First-principles data

HSE06 predicts that a Cl-for-Se substitution (site 2 of 3) in ZrMoSe₃Te (space group P3m1, #156) (1 in every 12 substituted) (remark: doubtful: it includes the strain energy of another functional's geometry) has a substitution energy of 0.7 eV. MACE-MPA-0 (machine-learned potential) gives the (100) face of Ba₂MgAs₂ (space group Cmc2₁, #36) (9.1 Å thick film) an E_surf of 0.7 J/m2. LDA gives a neutral vacancy on the As sublattice (site 3 of 5) in GaAl₆P₂As₅ (space group R3m, #160) (42-atom simulation cell, with respect to the elemental phases) (remark: doubtful: it includes the strain energy of another functional's geometry) an E_f of 4.0 eV. HSE06 predicts that the (100) surface of ScBiS3 (space group P21/m) (12.2 Å film) has an E_vac − E_CBM of 5.8 eV. r2SCAN gives Sc3CuO6 (space group P-1) an atomic volume of 11 Å³ per atom. vdW-DF2 gives a 2D sheet of LaHBr₂ (space group P6₃/mmc, #194) (N = 2 layers) a computed Eg (direct) of 3.361 eV. r2SCAN gives AlInGaTe3 (space group C2/m) a theoretical density of 6.041 g/cm^3, a mean nearest-neighbour distance of 2.904 angstrom, a lattice parameter a of 14.24 angstrom, a lattice parameter b of 4.165 angstrom, a c-axis length of 12.25 angstrom and a conventional-cell β of 115.9 degrees. r2SCAN predicts that neutral antisite Hf on the Ni sublattice in Hf₃TaNi₂ (space group Fmm2, #42) (36-atom simulation cell) has an average DOS within approximately ±0.4 eV of the Fermi level of 0.949 states/eV per atom.